First-principles data

clean ruthenium (0001) surface, reaction Ru(C6H6)(chd) → Ru(chd)* + C6H6* (Ru(C6H6)(chd) = (benzene)(1,3-cyclohexadiene)ruthenium) at a full inhibitor layer of bis(dimethylamino)dimethylsilane (bound by SiMe2(NMe2)2 → SiC6H17N2* + ½ H2; 1.9 per nm²), supercell area 1.57 nm², p_gas = 10 Pa by transition-state theory on rev-vdW-DF2//r²SCAN+rVV10 (remark: not checked against measurements; a higher saddle may lie on the way; an unconfirmed saddle; the inhibitors move aside, over an unknown barrier; with estimated vibrations) => log10 of the rate constant from the adsorbed state in s⁻¹ at 250 °C 1.5
clean tungsten (110) surface, reaction [C5H14NSi]* + Ta(NMe2)5 → NMe2* + [C5H14NSi]Ta(NMe2)4* (Ta(NMe2)5 = pentakis(dimethylamido)tantalum) at a full inhibitor layer of (dimethylamino)trimethylsilane (bound by SiMe3(NMe2) → SiC5H14N* + ½ H2; 2.0 per nm²), supercell area 1.48 nm², p_gas = 10 Pa by transition-state theory on rev-vdW-DF2//r²SCAN+rVV10 (remark: not checked against measurements; from a constrained structure, not a true saddle; with estimated vibrations) => log10 of the rate constant from the adsorbed state in s⁻¹ at 250 °C -33.6